DFT results

1. HfZrSi2O8 (I-4m2), Ga substituting for Si (site 1 of 2), 1 in 6: DFT-PBE a-axis lattice constant 6.661 angstrom, lattice constant c 6.117 angstrom, mean dopant–neighbour distance over the 4 closest atoms 1.813 angstrom, atomic volume change ΔΩ/Ω0 2.025 %
2. rhombohedral Zr2CN (R-3m), Hf_Zr, 25% Hf: DFT-PBE a-axis lattice constant 3.280 angstrom, lattice constant c 16.09 angstrom, mean dopant–neighbour distance over the 6 closest atoms 2.300 angstrom, atomic volume change ΔΩ/Ω0 -0.982 %
3. hexagonal Sn (P6_3/mmc), P_Sn (site 1 of 2), 12.5% P: DFT-PBEsol a-axis lattice constant 4.593 angstrom, lattice constant c 14.30 angstrom, mean dopant–neighbour distance over the 4 closest atoms 2.649 angstrom, atomic volume change ΔΩ/Ω0 -6.215 %
4. Sc2InN3 (Immm), S substituting for N (site 1 of 2), 1 in 15: DFT-PBEsol a-axis lattice constant 3.248 angstrom, unit cell dimension b 4.592 angstrom, lattice constant c 9.712 angstrom, mean dopant–neighbour distance over the 6 closest atoms 2.480 angstrom, atomic volume change ΔΩ/Ω0 3.475 %
5. sulvanite-type Cu3TaS4, Cl_S, 12.5% Cl: DFT-PBEsol a-axis lattice constant 5.449 angstrom, mean dopant–neighbour distance over the 4 closest atoms 2.762 angstrom, atomic volume change ΔΩ/Ω0 0.677 %
6. monoclinic ordered Sc0.5In0.5N (P2/m): DFT-r2SCAN a-axis lattice constant 5.588 angstrom, unit cell dimension b 3.256 angstrom, lattice constant c 7.971 angstrom
7. monoclinic BaPbSn2S4 (C2/m): DFT-PBEsol a-axis lattice constant 13.87 angstrom, unit cell dimension b 4.198 angstrom, lattice constant c 7.382 angstrom, theoretical density 5.585 g/cm^3, mean nearest-neighbor separation 2.857 angstrom, β (conventional cell) 100.7 deg
8. InGaAl2O6 (R3): DFT-PBE a-axis lattice constant 5.075 angstrom, lattice constant c 13.55 angstrom
9. orthorhombic VW2NbO8 (Pmmm): DFT-r2SCAN (remark: doubtful) a-axis lattice constant 2.772 angstrom, unit cell dimension b 6.848 angstrom, lattice constant c 6.940 angstrom, theoretical density 8.060 g/cm^3, mean nearest-neighbor separation 1.970 angstrom, average bond length from W to its 6 closest atoms 2.001 angstrom
10. rhombohedral ordered PbS0.75Se0.25 (R-3m): DFT-PBE a-axis lattice constant 4.284 angstrom, lattice constant c 41.98 angstrom, theoretical density 7.494 g/cm^3, mean nearest-neighbor separation 3.020 angstrom, shortest interatomic distance 3.009 angstrom
11. GeSb2SeTe3, Sn substituting for Sb (site 2 of 2) in a sheet, under +1% of biaxial strain in its plane, 1 in 8: DFT-PBEsol a-axis lattice constant 4.167 angstrom, height difference Δz between the highest and lowest atoms 10.78 angstrom, mean dopant–neighbour distance over the 6 closest atoms 3.061 angstrom, relative variation of the area per atom 0.000 %
12. SrCd (Pm-3m), Ca substituting for Sr, 1 in 16: DFT-r2SCAN a-axis lattice constant 4.027 angstrom, mean dopant–neighbour distance over the 8 closest atoms 3.415 angstrom, atomic volume change ΔΩ/Ω0 -0.972 %